Calculated properties

Task: estimate the r2SCAN ΔSCF on r2SCAN+rVV10 geometries result for a Ru atom (bonded to 7 C, and to 2 Al of the surface) of intact adsorbed tricarbonyl(1,3-cyclohexadiene)ruthenium on clean RuAl(110) slab (coverage 1.00 per nm²) (remark: not checked against measurements; less sure for a transition metal in a compound).
Answer: core-level Ru 3d5/2 binding-energy shift (relative to Ru bonded to 7 C in gaseous Ru(chd)(CO)3, after adding the adsorbate-free surface's work function) -2.39 eV, initial-state part of the Ru 3d5/2 shift (relative to Ru bonded to 7 C in gaseous Ru(chd)(CO)3, after adding the adsorbate-free surface's work function) 0.08 eV and final-state (screening) part of the Ru 3d5/2 shift (relative to Ru bonded to 7 C in gaseous Ru(chd)(CO)3, after adding the adsorbate-free surface's work function) -2.47 eV